Computed values

N on Si's site with added H near the interface of pseudomorphic Si0.75Ge0.25 on Si(001), 0.3 Å into the Si0.75Ge0.25 from interface 1 | DFT-r2SCAN (remark: one site in one model; one charge is only metastable; the passivant doesn't stay bonded at the defect; the same calculation in HSE06 missed its lab check) | +1/0 CTL relative to the Si₀.₇₅Ge₀.₂₅ VBM: -0.49 eV | 0/-1 CTL relative to the Si₀.₇₅Ge₀.₂₅ VBM: 0.91 eV
a Si vacancy near the interface of SiO2 on relaxed Si0.75Ge0.25(001), 7.9 Å into the Si0.75Ge0.25 from interface 1, at a site bonded to 1 Ge + 3 Si | TASK (remark: one site in one model; one charge is only metastable; the same calculation in HSE06 missed its lab check) | +2/+1 CTL relative to the Si₀.₇₅Ge₀.₂₅ VBM: -0.52 eV | +1/0 CTL relative to the Si₀.₇₅Ge₀.₂₅ VBM: -0.22 eV
sulfur on the silicon site near the interface of HfO₂/SiO₂ on Si₀.₇₅Ge₀.₂₅(001) strained to silicon, 2.5 Å below interface 1 on the Si₀.₇₅Ge₀.₂₅ side, top SiO₂/Si₀.₇₅Ge₀.₂₅(001) interface | DFT-r2SCAN (remark: one site in one model; one charge is only metastable; includes a wider rearrangement of the stack; the same calculation in HSE06 missed its lab check) | +2/+1 CTL relative to the Si₀.₇₅Ge₀.₂₅ VBM: -0.13 eV